Computed values

GaAl4P5 in I-4 | r2SCAN meta-GGA | m_h* (harmonic average over directions) 0.338 m_0
Sr2Ca2Zn2BiAs3 in Cm, monoclinic | PET-OMat-S (machine-learned potential) | formation energy per atom -0.9 eV per atom